a-Si3N4 (4.3 F nm⁻², 4.3 NH nm⁻²), etch step (*N)3SiF + H(g) → (*N)2SiF• + *NH (H• breaking the Si-N back bond, from the N side), r(Si–F) 1.58 Å, r(Si–N) 1.73, 1.77 and 1.80 Å in the initial state, scission of the 1.73 Å bond, 1.16 nm² cell
functional: r2SCAN+rVV10
remark: one patch of a glass that a learned potential made; one site of one small amorphous model; the saddle covers only a later part of the step; the surface is metastable, as it has a lower form
vibrational zero-point correction to ΔE‡ with respect to the pre-reaction adsorption complex: 0.17 eV
zero-point vibrational energy (ZPVE) contribution to the transition state energy relative to isolated reactants: 0.27 eV

4H-SiC(0001) terminated by OH at full coverage, one per top Si atom, reaction O-H* + Ti(NMe2)4 → O-Ti(NMe2)3* + HNMe2 (first ligand exchange), 0.98 nm² supercell
functional: r2SCAN+rVV10
remark: on the hexagonally stacked one of this polytype's two terraces
ΔE_ZPE of the intrinsic activation barrier (adsorbed state → TS): -0.09 eV
zero-point vibrational energy (ZPVE) correction to the TS energy, relative to the separated reactants: -0.08 eV
change in zero-point energy on adsorption, before reaction: 0.01 eV
change in zero-point energy from the separated reactants to the separated products: 0.00 eV

Ge(111), with one H on each top Ge atom, etch step (*Ge)SiHCl2 + H2O(g) → *GeH + SiHCl2(OH)(g) (H2O breaking the last Si-Ge back bond), 1.25 nm² cell
functional: r2SCAN+rVV10
vibrational zero-point correction to ΔE‡ with respect to the pre-reaction adsorption complex: -0.02 eV
zero-point vibrational energy (ZPVE) contribution to the transition state energy relative to isolated reactants: 0.02 eV
change in zero-point energy upon adsorption, before reaction: 0.04 eV
ZPE(separated products) − ZPE(separated reactants): -0.01 eV

hydroxylated α-Al2O3(0001), with 15.3 bridging OH per nm², reaction O-H* + ZnMe2 → O-ZnMe* + CH4 (first ligand exchange), cell area 1.37 nm²
functional: r2SCAN+rVV10
ΔZPE‡ relative to the adsorbed pre-reaction complex: -0.13 eV
ZPE contribution to the barrier height measured from the separated reactants: -0.09 eV
ZPE contribution to the adsorption energy of the intact reactant: 0.04 eV
ZPE(separated products) − ZPE(separated reactants): -0.01 eV

α-cristobalite SiO2(101) terminated by 4.9 non-geminal single silanol groups per nm², reaction O-H* + CrCp2 → O-Cr(C5H5)* + CpH (first ligand exchange), 1.63 nm² supercell
functional: r2SCAN+rVV10
ΔE_ZPE of the intrinsic activation barrier (adsorbed state → TS): -0.04 eV
zero-point vibrational energy (ZPVE) correction to the TS energy, relative to the separated reactants: -0.02 eV
change in zero-point energy on adsorption, before reaction: 0.02 eV
change in zero-point energy from the separated reactants to the separated products: -0.05 eV

Si(001)-2×1 with Cl termination, reaction P(SiH3)3(g) + Cl* → P(SiH3)2* + SiH3Cl(g) (exchange with a surface group; the two bonds swap partners) at a surface Si atom, cell area 2.36 nm²
functional: r2SCAN+rVV10
ΔZPE‡ relative to the adsorbed pre-reaction complex: 0.07 eV
ZPE contribution to the barrier height measured from the separated reactants: 0.07 eV
ZPE contribution to the adsorption energy of the intact reactant: 0.01 eV
ZPE(separated products) − ZPE(separated reactants): 0.04 eV

adsorbate-free monoclinic ZrO2(-111), reaction SiCl3* → SiCl2* + Cl* (further dissociation; following Si2Cl6 → SiCl3* + SiCl3*; the grafted Si is bonded to one O of the surface; SiCl3 = trichlorosilyl), 1.33 nm² supercell
functional: r2SCAN+rVV10
remark: the saddle covers only part of the step
zero-point correction to the activation barrier: -0.01 eV

clean Si(001)-2×1, strained by −1.5% in its plane, reaction Ga (adatom) + Si (top layer) → Ga (top layer) + Si (adatom) (an adatom's exchange into the top layer), 2.29 nm² cell
functional: r2SCAN+rVV10
zero-point correction to the activation barrier: -0.03 eV
change in the calculated reaction energy on including ZPE: 0.00 eV